crystal & space group & functional & result \\
\hline
NbMnMg₂N₄ & P2/m, No. 10 & r2SCAN + SOC & orbital moments (spins along b, Mn) -0.011 μB; orbital moments (spins along [1 0 0.81], Mn) -0.011 μB; orbital moments (spins along [1 0 0.81], Nb) -0.003 μB \\
Pt₁₅Mn₄Hf & P4/mmm, No. 123 & r2SCAN + SOC & orbital moments (spins along c, Hf) 0.006 μB; orbital moments (spins along [110], Hf) 0.008 μB \\
Rh₉FeTa₂ & P4/mmm, No. 123 & r2SCAN + SOC & orbital moments (spins along c, Fe) 0.069 μB; orbital moments (spins along a, Fe) 0.068 μB \\
Ni₉ZrCa₂ & R3̄m, No. 166 & r2SCAN + SOC & orbital moments (spins along c, Zr) -0.006 μB; orbital moments (spins along a, Zr) -0.007 μB \\
GaFeMg & P4/nmm, No. 129 & r2SCAN + SOC & orbital moments (spins along c, Fe) 0.056 μB; orbital moments (spins along c, Ga) 0.000 μB; orbital moments (spins along a, Fe) 0.070 μB; orbital moments (spins along a, Ga) -0.003 μB \\
Ga₃CoHf₃Ge₂ & P6̄2m, No. 189 & r2SCAN + SOC & orbital moments (spins along c, Hf) -0.060 μB; orbital moments (spins along a, Hf) -0.021 μB \\
PdMnTi₂Sb₂ & R3m, No. 160 & r2SCAN + SOC & orbital moments (spins along c, Mn) 0.026 μB; orbital moments (spins along a, Mn) 0.022 μB \\
Pt₆PdNi₈ & C2/m, No. 12 & r2SCAN + SOC & orbital moments (spins along [3 0 −1], Pd) 0.015 μB; orbital moments (spins along [0.58 0 1], Pd) -0.007 μB \\
MnAc₂BaS₅ & I4/mcm, No. 140 & r2SCAN + SOC & orbital moments (spins along c, Mn) 0.006 μB; orbital moments (spins along a, Mn) 0.008 μB \\
Ga₃Co₄Nb & R3̄m, No. 166 & r2SCAN + SOC & orbital moments (spins along a, Nb) 0.004 μB \\
FeYGe₃ & I4mm, No. 107 & r2SCAN + SOC & orbital moments (spins along c, Y) -0.003 μB; orbital moments (spins along c, Fe) 0.015 μB; orbital moments (spins along a, Y) -0.007 μB; orbital moments (spins along a, Fe) 0.043 μB \\
Zn₄TiZr₃ & P4/mmm, No. 123 & r2SCAN + SOC & orbital moments (spins along c, Ti) -0.005 μB; orbital moments (spins along b, Ti) -0.013 μB \\
Al₂Fe₂Mn₂CrW & P4̄m2, No. 115 & r2SCAN + SOC & orbital moments (spins along c, Mn) 0.031 μB; orbital moments (spins along a, Cr) -0.022 μB; orbital moments (spins along a, Mn) 0.023 μB \\
Ti6Mn5Co & Immm & r2SCAN + SOC & orbital moments (spins along b, Co) 0.040 μB \\
TiFeCoNi & Pmmm & r2SCAN + SOC & orbital moments (spins along a, Ti) -0.013 μB; orbital moments (spins along b, Fe) 0.049 μB \\
SrMnCuAs2 & I-4m2 & r2SCAN + SOC & orbital moments (spins along c, Mn) 0.016 μB; orbital moments (spins along c, As) 0.004 μB; orbital moments (spins along a, Mn) 0.017 μB; orbital moments (spins along a, As) 0.005 μB \\